Computed values

Compound	Symmetry	System	Theory	Result
Heusler MnCo2Si	-	(001) in-plane biaxial strain of +1%	PBEsol+DMFT	maximum PM-phase persistent d-shell moment 3.307 μB; highest instantaneous on-site magnetic moment of the d electrons 3.506 μB
NiCuIn4	P4/mmm, No. 123	at the lattice parameters of NiAgIn4	PBEsol+DMFT	maximum PM-phase persistent d-shell moment 0.049 μB; highest instantaneous on-site magnetic moment of the d electrons 0.955 μB; ratio of the quasiparticle effective mass to the band mass 1.100
NiCoS2	P-4m2	-	PBEsol+DMFT	maximum PM-phase persistent d-shell moment 0.522 μB; highest instantaneous on-site magnetic moment of the d electrons 1.616 μB; ratio of the quasiparticle effective mass to the band mass 1.531
LaNi2P2	I4/mmm	-	PBEsol+DMFT	maximum PM-phase persistent d-shell moment 0.048 μB; highest instantaneous on-site magnetic moment of the d electrons 0.983 μB; ratio of the quasiparticle effective mass to the band mass 1.178
NiO	R-3m, No. 166	-2% uniaxial deformation along [1-100]	PBEsol+DMFT	maximum PM-phase persistent d-shell moment 1.877 μB; highest instantaneous on-site magnetic moment of the d electrons 1.907 μB
Ta5Pd	P4/mmm, No. 123	-	PBEsol+DMFT	maximum PM-phase persistent d-shell moment 0.034 μB; highest instantaneous on-site magnetic moment of the d electrons 0.858 μB; ratio of the quasiparticle effective mass to the band mass 1.005
MnCuAl2	P4/mmm	-	PBEsol+DMFT	maximum PM-phase persistent d-shell moment 2.122 μB; highest instantaneous on-site magnetic moment of the d electrons 2.645 μB
Nb2MoZn	P4/mmm, No. 123	-0.75% uniaxial deformation along [110]	PBEsol+DMFT	maximum PM-phase persistent d-shell moment 0.090 μB; highest instantaneous on-site magnetic moment of the d electrons 1.758 μB; ratio of the quasiparticle effective mass to the band mass 1.095
PdS6F2	C2/m	-	PBEsol+DMFT	maximum PM-phase persistent d-shell moment 0.013 μB; highest instantaneous on-site magnetic moment of the d electrons 0.832 μB
Mn3FeAl4	P4/mmm, No. 123	(110) in-plane biaxial strain of +1.5%	PBEsol+DMFT	maximum PM-phase persistent d-shell moment 2.181 μB; highest instantaneous on-site magnetic moment of the d electrons 2.703 μB
Mo6PtAl	Pm-3, No. 200	-	PBEsol+DMFT	maximum PM-phase persistent d-shell moment 0.046 μB; highest instantaneous on-site magnetic moment of the d electrons 1.762 μB; ratio of the quasiparticle effective mass to the band mass 1.097
half-Heusler TiIrSb	F-43m	-	PBEsol+DMFT	maximum PM-phase persistent d-shell moment 0.064 μB; highest instantaneous on-site magnetic moment of the d electrons 1.566 μB
B20 MnSi	P2_13, No. 198	-	PBEsol+DMFT	maximum PM-phase persistent d-shell moment 0.798 μB; highest instantaneous on-site magnetic moment of the d electrons 2.035 μB; ratio of the quasiparticle effective mass to the band mass 1.981
CoGe2Al6	P-62m, No. 189	-	PBEsol+DMFT	maximum PM-phase persistent d-shell moment 0.000 μB; highest instantaneous on-site magnetic moment of the d electrons 1.305 μB; ratio of the quasiparticle effective mass to the band mass 1.039
MgTiIrZn	F-43m, No. 216	-	PBEsol+DMFT	maximum PM-phase persistent d-shell moment 0.213 μB; highest instantaneous on-site magnetic moment of the d electrons 1.656 μB; ratio of the quasiparticle effective mass to the band mass 1.135
RhSn	P63/mmc	-	PBEsol+DMFT	maximum PM-phase persistent d-shell moment 0.000 μB; highest instantaneous on-site magnetic moment of the d electrons 1.128 μB; ratio of the quasiparticle effective mass to the band mass 1.064